DFT results

r2SCAN+rVV10 predicts that lithium orthovanadate (Li3VO4) (Pmn21) has a modulus of rigidity of 36 GPa and a Young's modulus of 93 GPa.
r2SCAN meta-GGA predicts that MnZn3Se4 (P-43m) has a cell volume per atom of 23.4 Å³/atom.
Boltzmann equation in r2SCAN+rVV10, with Se's mass set to 127.6 predicts that wurtzite magnesium selenide (P63mc) (temperature: 300, mass of: Se, mass: 127.6) has an off-diagonal share of the phonon thermal conductivity at 300 K from r2SCAN Boltzmann transport with one atomic species assigned a different mass of 0.00 %, a four-phonon scattering fraction for heat-carrying modes at 300 K from the Boltzmann transport equation with r2SCAN and an altered atomic mass for one element of 18.0 %, a mean free path above which phonons carry half of the heat at 300 K (Boltzmann transport equation, r²SCAN, altered mass for one element) of 81.1 nm, a lattice thermal conductivity along the a axis at 300 K from the Boltzmann transport equation in r2SCAN with the atomic mass of one element changed of 19.02 W m-1 K-1, a r2SCAN lattice thermal conductivity κ_lat in the b direction at 300 K from the Boltzmann transport equation with one element's mass altered of 19.02 W m-1 K-1 and a r²SCAN Boltzmann transport lattice thermal conductivity κ_lat along c at 300 K with an artificial mass for one element of 24.21 W m-1 K-1.
r2SCAN+rVV10 predicts that LuLiTeS (P3m1) has a cell volume per atom of 25.2 Å³/atom.
HSE06+D3 predicts that CuAsSe2 (Pnma) has a calculated Eg of 1.12 eV.
r2SCAN meta-GGA predicts that Rb2HfO3 (Cmcm) has a density ρ of 5.69 g/cm³, an energy relative to competing phases of -50 meV per atom and a cohesive energy of 5.43 eV per atom.
HSE06 with independent particles, at long wavelengths predicts that MnCuBr4 (I-4) (wavelength: 193) has an independent-particle refractive index n(λ → ∞) from the HSE06 band structure of 1.93 and a zero-frequency IPA birefringence from the HSE06 band structure of 0.153.
Boltzmann equation in r2SCAN gives low-temperature lithium arsenate an off-diagonal share of the lattice thermal conductivity at 300 K from r2SCAN Boltzmann transport of 2.33 %, a ratio of largest to smallest principal lattice thermal conductivity at 300 K from the phonon Boltzmann equation at the r²SCAN level of 1.56, a lattice thermal conductivity along the least conductive direction at 300 K (BTE, r2SCAN) of 12.23 W m-1 K-1, a mean ratio of phonon line width to phonon frequency at 300 K (DFT-BTE, r2SCAN) of 1.10 % and a r2SCAN direction-averaged lattice thermal conductivity κL at 300 K of 15.6 W m-1 K-1.
r2SCAN meta-GGA gives Ag2RuSc8 (C2/m) a cell volume per atom of 21.5 Å³/atom.
Boltzmann equation in r2SCAN+U gives iron chromite (FeCr2O4) (I41/amd) an off-diagonal share of the phonon thermal conductivity at 300 K in an r2SCAN+U BTE calculation of 2.49 % and a mean relative phonon linewidth at 300 K (BTE, r2SCAN+U) of 0.91 %.
HSE06, on the structure from r2SCAN+rVV10, of the electrons alone, at long wavelengths predicts that BaTe2O6 (Cmcm) has a Δn (HSE06) of 0.243 and a n (HSE06) of 2.000.
r2SCAN with the gap of HSE06, with independent particles gives Nb4Sr5O15 (P-3m1) a max. principal RI (λ = 450 nm) of 2.22.
HSE06 hybrid DFT predicts that Cu2SiTe3 (Cc) has a formation energy per atom of -0.20 eV per atom.
r2SCAN meta-GGA predicts that AgHg2AlTe4 (I-4) (carriers: holes, per-atom: 0.1) has a superconducting Tc at 0.1 holes/atom (r2SCAN) of 0.6 K, a Tc (anisotropic, r2SCAN, 0.1 holes/atom) of 0.6 K, an e-ph coupling parameter for 0.1 doped holes per atom using the r²SCAN functional of 0.49 and a r2SCAN logarithmically averaged phonon energy ħω_log at a doping of 0.1 holes per atom of 5.4 meV.
rev-vdW-DF2 gives Bi2Te (P-3m1) a cell volume per atom of 35.2 Å³/atom.
r2SCAN meta-GGA predicts that Na6OTe2 (Fm-3m) has a total magnetic moment per atom of 0.00 μB per atom.
r2SCAN, for the best-conducting or the mean polarisation predicts that Hf5Ge2Sb2 (Cmce) (remark: above a zero of ε1 at 0.45 eV that is too damped to count) has a lowest plasmon excitation energy (polarization-averaged or polarized along the best-conducting direction) of 18.14 eV.
r2SCAN meta-GGA predicts that the (11-24) surface of SrAuAs (P63/mmc) has a surface energy per unit area of 0.70 J/m².
r2SCAN+rVV10 predicts that ZnAg2SiTe4 (I-4) has a lattice thermal conductivity κa at 300 K from r2SCAN BTE calculations of 1.04 W m-1 K-1, a lattice thermal cond. κ_latt ∥ b (T = 300 K, r2SCAN, Boltzmann eq.) of 1.04 W m-1 K-1, a c-axis κ_lat at 300 K from first-principles Boltzmann transport (r²SCAN) of 0.96 W m-1 K-1, a Λ50 at 300 K (phonon BTE, r2SCAN) of 33.1 nm, an isotopically pure average lattice thermal conductivity at 300 K (r2SCAN, BTE) of 1.02 W m-1 K-1 and a Γ_4ph/Γ_total of heat-carrying phonons at 300 K (r2SCAN, BTE) of 25.8 %.
r2SCAN+U predicts that the trirutile WCr2O6 (110) surface has an IP of 6.78 eV.
DD-r2SCANH with spin-orbit coupling gives CuScS2 (P3m1) a difference between the lowest direct and fundamental band gaps (E_dir − Eg) in DD-r2SCANH of 0.71 eV.
r2SCAN meta-GGA predicts that CuNi2Ca2 (Immm) has a density ρ of 4.76 g/cm³, an energy relative to competing phases of 12 meV per atom, a cohesive energy of 3.58 eV per atom and a total density of states (TDOS) at EF of 0.45 per eV per atom.
r2SCAN+rVV10 gives GaAgTeSe (I212121) a lattice thermal conductivity κa at 300 K from r2SCAN BTE calculations of 0.58 W m-1 K-1, a lattice thermal cond. κ_latt ∥ b (T = 300 K, r2SCAN, Boltzmann eq.) of 0.64 W m-1 K-1, a c-axis κ_lat at 300 K from first-principles Boltzmann transport (r²SCAN) of 0.58 W m-1 K-1, a Λ50 at 300 K (phonon BTE, r2SCAN) of 4.1 nm, an isotopically pure average lattice thermal conductivity at 300 K (r2SCAN, BTE) of 0.60 W m-1 K-1 and a Γ_4ph/Γ_total of heat-carrying phonons at 300 K (r2SCAN, BTE) of 30.7 %.
r2SCAN+rVV10 predicts that ScHfSb (P4/nmm) has an intermediate-to-maximum principal plasma frequency ratio of 1, a solar absorptance αs (flat surface) of 50 %, a visible light transmittance of a film 10 nm thick of 34 %, a −ε′/ε″ (633 nm) of 0.00, an optical reflectance for 633 nm light of 43 % and an absolute reflectance anisotropy between polarizations at 633 nm of 12 points.
r2SCAN with independent particles and G0W0's gap, at long wavelengths gives Na5AsSe4Br2 (Amm2) (gap: G0W0, wavelength: 589, thickness: 500) an index of refraction n(λ → ∞) at the independent-particle level of 1.89 and a zero-frequency birefringence at the independent-particle level of 0.048.
r2SCAN+rVV10 gives In2CdGeN4 (Pmn21) a density ρ of 6.87 g/cm³, an energy relative to competing phases of -3 meV per atom and a cohesive energy of 3.89 eV per atom.
r2SCAN with independent particles and HSE06's gap, where absorption reaches 1 per μm gives tetragonal strontium magnesium tungstate (gap: HSE06, wavelength: 532, thickness: 500) a photon energy at α = 1 × 10⁴ cm⁻¹ of 4.80 eV.
r2SCAN meta-GGA predicts that tristrontium aluminate (Sr3Al2O6) (R-3m) has a K0 of 104 GPa.
r2SCAN+rVV10 gives ZnK2Te2 (Ibam) a lowest zone-centre optical mode frequency of 50 cm-1, a maximum zone-center phonon frequency with LO-TO splitting of 190 cm-1 and an inverse effective dielectric constant (1/ε∞ − 1/ε_0) of 0.0941.
HSE06 with spin-orbit coupling predicts that Sc2ZrTe4 (C2/m) has a momentum-space separation Δk of the Weyl nodes nearest the Fermi energy from HSE06 of 0.00 Å⁻¹ and a log₁₀ of the HSE06 free-electron density n (cm⁻³) at 300 K of 20.26.
r2SCAN meta-GGA predicts that iseite (Mo3Mn2O8) has a K0 of 173 GPa.
r2SCAN+rVV10 gives AlCu2BS4 (I-4) (temperature: 100) a largest eigenvalue of κ_lat (r2SCAN, phonon BTE, T = 100 K) of 39.19 W m-1 K-1, an isotopically pure average lattice thermal conductivity at 100 K (r2SCAN, BTE) of 36.19 W m-1 K-1, a Γ_4ph/Γ_total of heat-carrying phonons at 100 K (r2SCAN, BTE) of 2.7 %, a Λ50 at 100 K (phonon BTE, r2SCAN) of 925.6 nm, a lattice thermal conductivity κa at 100 K from r2SCAN BTE calculations of 33.42 W m-1 K-1 and a lattice thermal cond. κ_latt ∥ b (T = 100 K, r2SCAN, Boltzmann eq.) of 33.42 W m-1 K-1.